Simulation summary

At the r2SCAN-L level, Sc6O6SeS2 (space group P-31m) shows a formation energy per atom of -3.20 eV atom⁻¹.

According to rSCAN, PdAuSn6 (space group R-3) (remark: doubtful: it includes the strain energy of another functional's geometry) has a formation energy per atom of -0.06 eV atom⁻¹.

At the GGA-PBEsol level, Tl4SiGeS10 (space group P1) shows a formation energy per atom of -0.22 eV atom⁻¹.

According to rev-vdW-DF2, MoSeTe (space group C2/m) has a formation energy per atom of -0.44 eV atom⁻¹.

According to MACE-MPA-0 (machine-learned potential), Sn4PbMgSe6 (space group C2/m) has a formation energy per atom of -0.57 eV atom⁻¹.

According to DFT-LDA, VPdS2 (space group P-6m2) has a formation energy per atom of -0.91 eV atom⁻¹.

According to MACE-MPA-0 (machine-learned potential), Fe4CoGe2 (space group R-3m) has a formation energy per atom of -0.09 eV atom⁻¹.

According to GGA-PBEsol, PbNbO3 (space group Pm-3m) has a formation energy per atom of -2.10 eV atom⁻¹.